Computed values

compound, symmetry, method, average Bader volume of Mg [Å^3], average Bader volume of Pd [Å^3], average Bader volume of Ag [Å^3]
Ag4MgPd4, I4/mmm, r2SCAN meta-GGA, 5.7, 17.4, 17.2